Simulation summary

r2SCAN+rVV10 predicts that the reaction Mg-O + HCl → Mg-Cl + H-O of one molecule with one Mg-O bond in amorphous MgSiO3 (at one 3.71 Å bond picked for a low transition state, with the attacked Mg bonded to 5 O, and the leaving O to 2 Si and 1 Mg at angles of 66°, 116° and 143° to the bond, in the product) (remark: a learned potential made the glass; other bonds change too; the molecule falls apart with no barrier; the attacked bond doesn't fully break) has a Bader effective charge of the Mg being attacked of 1.72 e, a leaving O Bader charge of -1.59 e, a Bader charge of the chlorine from the molecule of -0.84 e and a net atomic charge of the transferred H from Bader analysis of 0.64 e.